A 2D sheet of VPbPCl (on the lattice of TaPbPCl) was studied in BLYP (remark: doubtful), where its work function equals 3.40 eV. NiCu7 (space group No. 12) (+1.2% biaxial strain in the (001) plane) was studied in PBEsol, where its lattice constant a equals 8.817 Å, its lattice constant b equals 5.104 Å, its lattice constant c equals 4.321 Å, its density equals 9.131 g/cm³, its mean distance to the nearest neighbour equals 2.504 Å and its shortest distance from Cu to its first shell of neighbours equals 2.502 Å. Within LAK, TaNbN2 (space group No. 187) (-2% biaxial strain in the (0001) plane) is found to have a density of states within about 0.2 eV of the Fermi level of 0.141 states/eV per atom. NiCo3Si8 (space group No. 65) was studied in r2SCAN, where its density of states within about 0.4 eV of the Fermi level equals 0.249 states/eV per atom.